Within DD-r²SCAN + one-dimensional multiphonon theory with HSE06 coupling, substitutional C on the O site in baddeleyite (ZrO₂) (on the O site with 3 Zr neighbours at a mean 2.09 Å, net spin 0 μB at charge +4 and 1 μB at charge +3) (remark: it has rearranged away from the named sites; other routes probably dominate; such values missed their lab check badly, and real capture can be far faster) is found to have a direct multiphonon electron capture cross-section at 300 K, charge state +4 of 2.3e-20 cm².

Within DD-r²SCAN + one-dimensional multiphonon theory with HSE06 coupling, a pair made of Ga at a substitutional site and Al at a substitutional site in diamond-cubic Ge (Fd3̄m) (net spin 1 μB at charge -1 and 0 μB at charge -2) (remark: the pair isn't bound at some charges; from an extrapolated curve; other routes probably dominate; such values missed their lab check badly, and real capture can be far faster) is found to have a direct nonradiative multiphonon hole capture cross section at T = 300 K, initial charge state -2 of 3.4e-16 cm².

Substitutional Mo on the Sn site in rutile SnO₂ (P4₂/mnm) (net spin 1 μB at charge +1 and 2 μB at charge 0) was studied in HSE06 + one-dimensional multiphonon theory (remark: other routes probably dominate; such values missed their lab check badly, and real capture can be far faster), where its direct multiphonon electron capture cross-section at 300 K, charge state +1 equals 5.8e-22 cm², its direct multiphonon electron capture cross-section at 150 K, charge state +1 equals 5.6e-22 cm², its direct multiphonon electron capture cross-section at 450 K, charge state +1 equals 7.6e-22 cm², its electron capture coefficient C_n at 300 K by direct multiphonon capture, initial charge state +1 equals 1.4e-14 cm³/s and its thermal activation energy of σ_n near 300 K, electron capture at q = +1 equals 0.02 eV.

A pair made of a vacancy on the In sublattice and substitutional Sn on the Ga site in InGaZnO₄ (P2/m) (with its cations ordered, on the In site with 6 O neighbours at a mean 2.19 Å, net spin 2 μB at charge +2 and 1 μB at charge +1) was studied in HSE06 + one-dimensional multiphonon theory (remark: the same atoms are lower as another defect; from an extrapolated curve; other routes probably dominate; such values missed their lab check badly, and real capture can be far faster), where its direct multiphonon electron capture cross-section at 300 K, charge state +2 equals 6.1e-18 cm², its direct multiphonon electron capture cross-section at 150 K, charge state +2 equals 7.3e-19 cm², its direct multiphonon electron capture cross-section at 450 K, charge state +2 equals 3e-17 cm², its electron capture coefficient C_n at 300 K by direct multiphonon capture, initial charge state +2 equals 1.4e-10 cm³/s and its thermal activation energy of σ_n near 300 K, electron capture at q = +2 equals 0.10 eV.

Within HSE06 + one-dimensional multiphonon theory, a pair made of H at an interstitial site and substitutional S on the O site in monoclinic HfO₂ (on the O site with 3 Hf neighbours at a mean 2.08 Å, net spin 0 μB at charge +3 and 1 μB at charge +2) (remark: it has rearranged away from the named sites; one charge is never the lowest (negative U); the host also self-traps holes; other routes probably dominate; the repulsion is overstated; such values missed their lab check badly, and real capture can be far faster) is found to have a direct nonradiative multiphonon hole capture cross section at T = 300 K, initial charge state +2 of 9.2e-22 cm², a direct nonradiative multiphonon hole capture cross section at T = 150 K, initial charge state +2 of 3e-23 cm², a direct nonradiative multiphonon hole capture cross section at T = 450 K, initial charge state +2 of 4.2e-21 cm², a hole trapping coefficient at 300 K via direct multiphonon emission, trap charge state +2 prior to capture of 6.1e-15 cm³/s and an E_a of the hole-capture cross-section σ_p(T) around 300 K (initial charge state q = +2) of 0.11 eV.

A pair made of H at an interstitial site and substitutional Ti on the Si site in 4H-SiC (on the quasi-cubic site of Si, net spin 0 μB at charge +1 and 1 μB at charge 0) was studied in r²SCAN + one-dimensional multiphonon theory with HSE06 coupling (remark: one charge is never the lowest (negative U); one vibration describes it poorly; the carrier changes its orbital on the way; from an extrapolated curve; other routes probably dominate; such values missed their lab check badly, and real capture can be far faster), where its direct multiphonon electron capture cross-section at 300 K, charge state +1 equals 3.8e-14 cm².

Within r²SCAN + one-dimensional multiphonon theory with HSE06 coupling, substitutional Sn on the Zn site in zinc-blende ZnTe (net spin 0 μB at charge +2 and 1 μB at charge +1) (remark: other routes probably dominate; depends on where the coupling is taken; such values missed their lab check badly, and real capture can be far faster) is found to have a direct nonradiative multiphonon hole capture cross section at T = 300 K, initial charge state +1 of 3e-19 cm².

N on O's site in α-Al2O3 (R-3c) (net spin 0 μB at charge +1 and 1 μB at charge 0) was studied in r²SCAN + one-dimensional multiphonon theory with HSE06 coupling (remark: the spin is unsure; a lower electronic state was found; one vibration describes it poorly; such values missed their lab check badly, and real capture can be far faster), where its direct nonradiative multiphonon hole capture cross section at T = 300 K, initial charge state 0 equals 1.5e-19 cm².

Within HISS + one-dimensional multiphonon theory with HSE06 coupling, a vacancy on the Sc sublattice in cubic Sc₂O₃ (Ia3̄) (on the Sc site with 6 O neighbours at a mean 2.12 Å, net spin 1 μB at charge -2 and 0 μB at charge -3) (remark: one charge is never the lowest (negative U); from an extrapolated curve; other routes probably dominate; such values missed their lab check badly, and real capture can be far faster) is found to have a direct nonradiative multiphonon hole capture cross section at T = 300 K, initial charge state -3 of 6e-16 cm².

Within DD-r²SCAN + one-dimensional multiphonon theory with HSE06 coupling, Mg on Ga's site next to a vacancy of N in wurtzite GaN (P63mc) (net spin 0 μB at charge +2 and 1 μB at charge +1) (remark: one charge is never the lowest (negative U); other routes probably dominate; such values missed their lab check badly, and real capture can be far faster) is found to have a direct multiphonon electron capture cross-section at 300 K, charge state +2 of 2.8e-20 cm².

Within HSE06 + one-dimensional multiphonon theory, Ag on Mg's site in MgO (Fm-3m) (net spin 1 μB at charge 0 and 0 μB at charge -1) (remark: from an extrapolated curve; other routes probably dominate; depends on where the coupling is taken; such values missed their lab check badly, and real capture can be far faster) is found to have a direct nonradiative multiphonon hole capture cross section at T = 300 K, initial charge state -1 of 1.6e-21 cm², a direct nonradiative multiphonon hole capture cross section at T = 150 K, initial charge state -1 of 1.7e-21 cm², a direct nonradiative multiphonon hole capture cross section at T = 450 K, initial charge state -1 of 3e-21 cm², a hole trapping coefficient at 300 K via direct multiphonon emission, trap charge state -1 prior to capture of 1.3e-14 cm³/s and an E_a of the hole-capture cross-section σ_p(T) around 300 K (initial charge state q = -1) of 0.02 eV.

Within r²SCAN + one-dimensional multiphonon theory with HSE06 coupling, interstitial H in ZrSiO4 (I41/amd) (net spin 1 μB at charge 0 and 0 μB at charge -1, in a metastable form at charge 0) (remark: one charge is never the lowest (negative U); one vibration describes it poorly; such values missed their lab check badly, and real capture can be far faster) is found to have a direct multiphonon electron capture cross-section at 300 K, charge state 0 of 4.8e-15 cm².

Substitutional Co on the Ti site in anatase (TiO₂) (net spin 3 μB at charge +2 and 2 μB at charge +1, in a metastable form at charge +1) was studied in HISS + one-dimensional multiphonon theory with HSE06 coupling (remark: the same atoms are lower as another defect; the spin is unsure; the carrier changes its orbital on the way; the host also self-traps holes; from an extrapolated curve; such values missed their lab check badly, and real capture can be far faster), where its direct nonradiative multiphonon hole capture cross section at T = 300 K, initial charge state +1 equals 5.7e-16 cm².

Within DD-r²SCAN + one-dimensional multiphonon theory with HSE06 coupling, substitutional Cr on the Ga site in CuAu-I ordered InGaAs₂ (net spin 3 μB at charge 0 and 4 μB at charge -1) (remark: from an extrapolated curve; other routes probably dominate; such values missed their lab check badly, and real capture can be far faster) is found to have a direct nonradiative multiphonon hole capture cross section at T = 300 K, initial charge state -1 of 5.1e-17 cm².

Within HSE06 + one-dimensional multiphonon theory, interstitial B in BN (F-43m) (net spin 0 μB at charge +3 and 1 μB at charge +2) (remark: one charge is never the lowest (negative U); one vibration describes it poorly; from an extrapolated curve; near or past the s-wave limit, so it only shows fast capture; such values missed their lab check badly, and real capture can be far faster) is found to have a direct multiphonon electron capture cross-section at 300 K, charge state +3 of 4.2e-13 cm², a direct multiphonon electron capture cross-section at 150 K, charge state +3 of 8.4e-13 cm², a direct multiphonon electron capture cross-section at 450 K, charge state +3 of 2.8e-13 cm², an electron capture coefficient C_n at 300 K by direct multiphonon capture, initial charge state +3 of 7.6e-06 cm³/s and a thermal activation energy of σ_n near 300 K, electron capture at q = +3 of -0.03 eV.

Substitutional Zn on the Hf site in HfSiO₄ (I4₁/amd) (net spin 2 μB at charge +2 and 1 μB at charge +1) was studied in DD-r²SCAN + one-dimensional multiphonon theory with HSE06 coupling (remark: the same atoms are lower as another defect; from an extrapolated curve; such values missed their lab check badly, and real capture can be far faster), where its direct nonradiative multiphonon hole capture cross section at T = 300 K, initial charge state +1 equals 6.4e-19 cm².

Within r²SCAN + one-dimensional multiphonon theory with HSE06 coupling, a pair made of a vacancy on the O sublattice and substitutional Mg on the Zn site in wurtzite ZnO (P6₃mc) (net spin 1 μB at charge +1 and 0 μB at charge 0) (remark: one charge is never the lowest (negative U); the pair isn't bound at some charges; from an extrapolated curve; other routes probably dominate; such values missed their lab check badly, and real capture can be far faster) is found to have a direct nonradiative multiphonon hole capture cross section at T = 300 K, initial charge state 0 of 6.2e-19 cm².

A native F interstitial in fluorite CaF₂ (net spin 1 μB at charge 0 and 0 μB at charge -1) was studied in r²SCAN + one-dimensional multiphonon theory with HSE06 coupling (remark: from an extrapolated curve; near or past the s-wave limit, so it only shows fast capture; such values missed their lab check badly, and real capture can be far faster), where its direct nonradiative multiphonon hole capture cross section at T = 300 K, initial charge state -1 equals 1.8e-14 cm².

Within HISS + one-dimensional multiphonon theory with HSE06 coupling, a pair made of a vacancy on the Si sublattice and substitutional P on the Ge site in zinc-blende SiGe (F4̄3m) (an ordered alloy, net spin 1 μB at charge 0 and 2 μB at charge -1) (remark: the spin is unsure; the carrier changes its orbital on the way; from an extrapolated curve; other routes probably dominate; such values missed their lab check badly, and real capture can be far faster) is found to have a direct nonradiative multiphonon hole capture cross section at T = 300 K, initial charge state -1 of 4.9e-18 cm².

Within DD-r²SCAN + one-dimensional multiphonon theory with HSE06 coupling, a pair made of H at an interstitial site and substitutional Ta on the Hf site in HfZrO₄ (Pc) (net spin 1 μB at charge +1 and 0 μB at charge 0, in a metastable form at charge +1) (remark: one charge is never the lowest (negative U); a lower electronic state was found; one vibration describes it poorly; other routes probably dominate; near or past the s-wave limit, so it only shows fast capture; such values missed their lab check badly, and real capture can be far faster) is found to have a direct multiphonon electron capture cross-section at 300 K, charge state +1 of 7.9e-14 cm².

Within HISS + one-dimensional multiphonon theory with HSE06 coupling, a pair made of a vacancy on the O sublattice and substitutional Be on the Ga site in monoclinic Ga₂O₃ (on the Ga site with 6 O neighbours at a mean 2.00 Å and the O site with 3 Ga neighbours at a mean 1.87 Å, net spin 1 μB at charge 0 and 0 μB at charge -1, in a metastable form at charge 0) (remark: one charge is never the lowest (negative U); the host also self-traps holes; other routes probably dominate; such values missed their lab check badly, and real capture can be far faster) is found to have a direct nonradiative multiphonon hole capture cross section at T = 300 K, initial charge state -1 of 1.2e-19 cm².

Substitutional C on the La site in hexagonal La₂O₃ (net spin 1 μB at charge -4 and 0 μB at charge -5) was studied in r²SCAN + one-dimensional multiphonon theory with HSE06 coupling (remark: the same atoms are lower as another defect; an unsure charge correction; the repulsion is overstated; such values missed their lab check badly, and real capture can be far faster), where its direct multiphonon electron capture cross-section at 300 K, charge state -4 equals 1.6e-19 cm².

N on O's site in bixbyite In2O3 (Ia-3) (net spin 0 μB at charge +5 and 1 μB at charge +4) was studied in HSE06 + one-dimensional multiphonon theory (remark: it has rearranged away from the named sites; an unsure charge correction; the same atoms are lower as another defect; from an extrapolated curve; other routes probably dominate; depends on where the coupling is taken; such values missed their lab check badly, and real capture can be far faster), where its direct multiphonon electron capture cross-section at 300 K, charge state +5 equals 2.4e-16 cm², its direct multiphonon electron capture cross-section at 150 K, charge state +5 equals 7.4e-17 cm², its direct multiphonon electron capture cross-section at 450 K, charge state +5 equals 6.3e-16 cm², its electron capture coefficient C_n at 300 K by direct multiphonon capture, initial charge state +5 equals 6.1e-09 cm³/s and its thermal activation energy of σ_n near 300 K, electron capture at q = +5 equals 0.06 eV.

Within r²SCAN + one-dimensional multiphonon theory with HSE06 coupling, a pair made of substitutional Zr on the Si site and substitutional Zr on the Si site in alpha-quartz SiO₂ (net spin 0 μB at charge 0 and 1 μB at charge -1, in a metastable form at charge 0) (remark: the same atoms are lower as another defect; the pair isn't bound at some charges; from an extrapolated curve; such values missed their lab check badly, and real capture can be far faster) is found to have a direct multiphonon electron capture cross-section at 300 K, charge state 0 of 6e-17 cm².